Calculated properties

Crystal, Space group, Functional, Result
PtS4SiTl2, "I4/mcm, No. 140", r²SCAN+rVV10, calculated density 6.82 g cm⁻³; energy above the lowest-energy combination of other phases 28 meV/atom; cohesive energy 4.11 eV per atom
BrC6Sr, "P-6m2, No. 187", r²SCAN, calculated density 3.24 g cm⁻³; energy above the lowest-energy combination of other phases 28 meV/atom; cohesive energy 6.56 eV per atom; N(E_F) 0.08 per eV per atom